We ran r²SCAN+rVV10 on monoclinic Mn3FeAu2C2 (space group Pm) (remark: doubtful: it includes the strain energy of another functional's geometry) and found that its energy of mixing from Mn2AuC and Fe2AuC in the R-3m structure is -2.788 meV/atom.